DFT results

TiMo2C2 (Cmcm) / DFT (r2SCAN) / ΔE_f: -0.34 eV per atom
triclinic Cr₂TiV₂O₁₀ (No. 2) / r²SCAN+U / ΔE_f: -2.52 eV per atom
tetragonal Pd₆PH₃ (No. 99) / DFT (r2SCAN) / ΔE_f: -0.23 eV per atom
orthorhombic TbNiSi₂ (No. 63) / DFT (r2SCAN) / ΔE_f: -0.89 eV per atom
cubic LiAuGe₂Cl₆ (No. 205) / DFT (r2SCAN) / ΔE_f: -1.08 eV per atom
tetragonal Li₆ZnO₄ (No. 137) / DFT (r2SCAN) / ΔE_f: -1.94 eV per atom
Ti2VN3 (P-3m1) / DFT (r2SCAN) / ΔE_f: -1.72 eV per atom
tetragonal HfTa₂TeO₁₀ (No. 119) / hybrid DFT (HSE06) / ΔE_f: -2.44 eV per atom
BaRuIrB2 (I-4m2) / DFT (r2SCAN) / ΔE_f: -0.51 eV per atom
orthorhombic Hf₂TaO₂N₃ (No. 63) / DFT (r2SCAN) / ΔE_f: -2.41 eV per atom
hexagonal MgBeSi₂C₃ (No. 194) / r²SCANh / ΔE_f: -0.15 eV per atom
Hf2CH2 (P-3m1) / DFT (r2SCAN) / ΔE_f: -0.90 eV per atom
orthorhombic BeAlCrO₄ (No. 62) / r²SCAN+U / ΔE_f: -2.96 eV per atom
rhombohedral Li₂WN₂ (No. 160) / DFT (r2SCAN) / ΔE_f: -0.80 eV per atom
triclinic Pb₂GeTa₄O₁₃ (No. 1) / DFT (r2SCAN) / ΔE_f: -2.62 eV per atom
monoclinic NiPt₂O₆ (No. 15) / r²SCAN+U / ΔE_f: -0.66 eV per atom